Calculated properties

[PBEsol on HSE06 bands + spin-orbit coupling] C₂SiTi (space group P-4m2, no. 115) (remark: doubtful: the differences between the cells may be largely numerical noise or rounding): electron mobility at 300 K (mean over directions) = 962.1 cm²/(V s), electron mobility at 300 K (in the basal plane) = 617.5 cm²/(V s), electron mobility at 300 K (along c) = 1651 cm²/(V s)
[r2SCAN] AlPt₂Ti (space group Fm-3m, no. 225), using the TiCu₂Al cell parameters: density of states within about 0.2 eV of the Fermi level = 0.739 states/eV per atom, mean Fermi velocity = 4.371 10⁵ m/s
[r2SCAN+D3(BJ)] BaIr (space group R-3m, no. 166): volume = 35.4 Å³/atom
[r2SCAN] BrTeTl₃ (space group C2/m, no. 12), (100)-plane biaxial strain: -1.5%: energy relative to the unstrained cell = 1.081 meV/atom, mean in-plane stress, positive in tension = -0.317 GPa
[PBEsol] Al₂Ga₂N₅Y (space group R3m, no. 160): volume = 12.2 Å³/atom
[r2SCAN+SOC] Ir₂MgY₂ (space group Immm, no. 71), under an applied pressure of 1.5 GPa: calculated band gap = 0.00 eV
[WC] AgPd₅V₂ (space group I4/mmm, no. 139), using the V₂NiPd₅ cell parameters: net moment = 0.42 μB/atom
[HSE12s] PbSSe₄Zn₄ (space group R3m, no. 160), using the CdZn₄SSe₄ cell parameters: calculated smallest direct gap = 1.856 eV